Simulation summary

* Mo3Si (space group Pm-3n), Fe_Si defect: PBEsol on r2SCAN geometries (remark: not checked against measurements) heat of solution of iron (references: bulk Fe and bulk Si) 1.76 eV
* Ti2CN (space group I4_1/amd), O trapped at a vacancy of C, O next to 6 Ti, one N atom moved from its own site to a site of C, including the vacancy's formation, O taken from O2 gas, removed C referred to the pure element: DFT (r2SCAN) (remark: not checked against measurements) heat of solution without zero-point correction -3.67 eV, ZPE-corrected solution energy -3.65 eV
* NiSi2 (space group Fm-3m), In_i defect: RPBE on r2SCAN geometries (remark: not checked against measurements; it pushes an atom of Si off its site) E_sol(In) vs. bulk In 4.54 eV
* added Ni atom in a-GeS2, charge -1, Fermi level at mid-gap, mean over cells' lowest sites: DFT (r2SCAN) (remark: not checked against measurements; a learned potential made the glass; the guest binds to a flaw of the glass in some cells; the glass settled further in some cells) solution energy with bulk nickel as the reference state 0.07 eV, solution energy relative to a free Ni atom -4.52 eV
* Ni3Si (space group Pm-3m), Li_Si defect: RPBE on r2SCAN geometries (remark: not checked against measurements) heat of solution of lithium (references: bulk Li and bulk Si) 1.80 eV
* TaTiN2 (space group I4_1/amd), Rh_Ti defect, an ordered alloy: RPBE on r2SCAN geometries (remark: not checked against measurements) heat of solution of rhodium (references: bulk Rh and bulk Ti) 4.27 eV
* amorphous MgAl2O4 network, one H2 molecule, at one cell's lowest site, centred 2.65 Å from the nearest atom of the undisturbed glass, closest contact H to O 2.46 Å: r2SCAN+rVV10 (remark: not checked against measurements; a learned potential made the glass) solution energy E_sol (gas-phase reference, negative = bound) -0.04 eV, zero-point vibrational energy (ZPVE) correction to the solution energy 0.10 eV
* CuAl2 (space group I4/mcm), K on Al's site: RPBE on r2SCAN geometries (remark: not checked against measurements) heat of solution of potassium (references: bulk K and bulk Al) 2.64 eV
* CoSi2 (space group Fm-3m), In_Co defect, rich limits set by the pure elements or spontaneous vacancies, ignoring other compounds: RPBE on r2SCAN geometries (remark: not checked against measurements) heat of solution of bulk indium at the Co-rich limit 4.03 eV, heat of solution of bulk indium at the Si-rich limit 2.80 eV
* V2N (space group P-31m), Os_V defect, rich limits set by the pure elements or spontaneous vacancies, ignoring other compounds: PBEsol on r2SCAN geometries (remark: not checked against measurements) heat of solution of bulk osmium at the V-rich limit 2.46 eV, heat of solution of bulk osmium at the N-rich limit 0.78 eV
* WC (space group P-6m2), Au_C defect, rich limits set by the pure elements or spontaneous vacancies, ignoring other compounds: DFT (r2SCAN) (remark: not checked against measurements) heat of solution of bulk gold at the W-rich limit 9.51 eV, heat of solution of bulk gold at the C-rich limit 9.97 eV
* Ta (space group Im-3m), Be on Ta's site: DFT (r2SCAN) (remark: not checked against measurements) E_sol(Be) vs. bulk Be 0.97 eV
* added K atom in a-TaC, relaxed from the largest voids, mean over sites: DFT (r2SCAN) (remark: not checked against measurements; a learned potential made the glass; an estimate, as the glass settled further at some sites; the glass settled further at some sites) solution energy with bulk potassium as the reference state 2.31 eV
* AlV2C (space group P6_3/mmc), Sn_V defect: DFT (r2SCAN) (remark: not checked against measurements) heat of solution of tin (references: bulk Sn and bulk V) 4.40 eV
* Al3Ru2 (space group I4/mmm), Si_Ru defect, rich limits set by the pure elements or spontaneous vacancies, ignoring other compounds: DFT (r2SCAN) (remark: not checked against measurements; may not be converged with the cell's size) heat of solution of bulk silicon at the Ru-rich limit 2.20 eV, heat of solution of bulk silicon at the Al-rich limit 0.29 eV
* added Bi atom in a-Ta40W35Si25, relaxed from the largest voids, mean over sites: RPBE on r2SCAN geometries (remark: not checked against measurements; a learned potential made the glass; the glass settled further at some sites) solution energy with bulk bismuth as the reference state 3.33 eV
* TiN (space group Fm-3m), In_N defect, rich limits set by the pure elements or spontaneous vacancies, ignoring other compounds: optB86b-vdW on r2SCAN geometries (remark: not checked against measurements) heat of solution of bulk indium at the Ti-rich limit 8.17 eV, heat of solution of bulk indium at the N-rich limit 10.69 eV
* Ni (space group Fm-3m), I trapped at a vacancy, ferromagnetic, I next to 12 Ni, including the vacancy's formation, I taken from I2 gas: r2SCAN on rescaled RPBE geometries (remark: not checked against measurements; this functional tends to overestimate metals' moments) heat of solution without zero-point correction 3.01 eV, energy of solution E_sol corrected for zero-point vibrations using RPBE frequencies 3.02 eV
* RhSi (space group Pnma), Ir on Rh's site, rich limits set by the pure elements or spontaneous vacancies, ignoring other compounds: RPBE on r2SCAN geometries (remark: not checked against measurements) heat of solution of bulk iridium at the Rh-rich limit 0.20 eV, heat of solution of bulk iridium at the Si-rich limit -1.38 eV
* ZrB2 (space group P6/mmm), Y_Zr defect: optB86b-vdW on r2SCAN geometries (remark: not checked against measurements; may not be converged with the cell's size) heat of solution of yttrium (references: bulk Y and bulk Zr) 1.10 eV
* added Ge atom in a-TiO2, charge +4, Fermi level at mid-gap, mean over cells' lowest sites: PBEsol on r2SCAN geometries (remark: not checked against measurements; a learned potential made the glass) solution energy with bulk germanium as the reference state -3.06 eV, solution energy relative to a free Ge atom -7.21 eV
* TiRu (space group Pm-3m), Hf_Ti defect: RPBE on r2SCAN geometries (remark: not checked against measurements) heat of solution of hafnium (references: bulk Hf and bulk Ti) 0.22 eV
* TiSi2 (space group Cmcm), Be_Si defect, the lowest of the inequivalent sites: optB86b-vdW on r2SCAN geometries (remark: not checked against measurements) heat of solution of beryllium (references: bulk Be and bulk Si) -0.01 eV
* RuSi (space group Pm-3m), Ga_Si defect: optB86b-vdW on r2SCAN geometries (remark: not checked against measurements; may not be converged with the cell's size) heat of solution of gallium (references: bulk Ga and bulk Si) 0.21 eV
* Ta4N5 (space group I4/m), Sc on Ta's site: PBEsol on r2SCAN geometries (remark: not checked against measurements) heat of solution of scandium (references: bulk Sc and bulk Ta) -1.58 eV
* AlTi2C (space group P6_3/mmc), Sc_Ti defect: RPBE on r2SCAN geometries (remark: not checked against measurements) heat of solution of scandium (references: bulk Sc and bulk Ti) 0.74 eV
* HfB2 (space group P6/mmm), Al on Hf's site, rich limits set by the pure elements or spontaneous vacancies, ignoring other compounds: optB86b-vdW on r2SCAN geometries (remark: not checked against measurements; may not be converged with the cell's size) heat of solution of bulk aluminum at the Hf-rich limit 3.54 eV, heat of solution of bulk aluminum at the B-rich limit 0.41 eV
* Ti2N (space group P4_2/mnm), Zr_Ti defect: PBEsol on r2SCAN geometries (remark: not checked against measurements) heat of solution of zirconium (references: bulk Zr and bulk Ti) 0.59 eV
* AlRu (space group Pm-3m), Rh_Ru defect: DFT (r2SCAN) (remark: not checked against measurements) heat of solution of rhodium (references: bulk Rh and bulk Ru) -1.08 eV
* NbSi2 (space group P6_222), Co_Si defect, rich limits set by the pure elements or spontaneous vacancies, ignoring other compounds: RPBE on r2SCAN geometries (remark: not checked against measurements) heat of solution of bulk cobalt at the Nb-rich limit 0.54 eV, heat of solution of bulk cobalt at the Si-rich limit 1.33 eV
* HfC (space group Fm-3m), Li on Hf's site: RPBE on r2SCAN geometries (remark: not checked against measurements) heat of solution of lithium (references: bulk Li and bulk Hf) 5.83 eV
* amorphous SnO2 network, one triplet O2 molecule, at one cell's lowest site, centred 1.83 Å from the nearest atom of the undisturbed glass, closest contact O to O 2.38 Å: PBE0-D3(BJ) on r2SCAN+rVV10 geometries (remark: not checked against measurements; a learned potential made the glass; the search can miss sites where the gas takes an electron or reacts) solution energy E_sol (gas-phase reference, negative = bound) 1.93 eV